Calculated properties

| crystal | symmetry | system | theory | result |
|---|---|---|---|---|
| TiSnO4 | #113 | ion: O, by: vacancy, directions: 1 | r²SCAN+U (on a learned potential's structures, which DFT didn't relax again where its forces were small, with any size correction from that potential's own relaxations) | O vacancy migration barrier along the lowest-energy path 1.18 eV |
| ScSnTe3 | #11 | - | r2SCAN meta-GGA | total magnetic moment per atom 0.0 Bohr magnetons per atom |